Calculated properties

| compound | symmetry | theory | result |
|---|---|---|---|
| MgMo6S8 (magnesium molybdenum sulfide) | No. 1 | r2SCAN | shear modulus 22 GPa; Young's modulus 59 GPa |
| Ga15PbSnSb15 (gallium lead tin antimonide) | No. 160 | r2SCAN+rVV10 | energy above competing phases 26 meV/atom |
| ordered GeSe0.75S0.25 | No. 2 | a fit to the RPA's screening (on r2SCAN's bands) | inverse range of the screening 1.23 Å⁻¹ |
| InAl3Sb4 | Pmc21 | r2SCAN | energy above competing phases 15 meV/atom |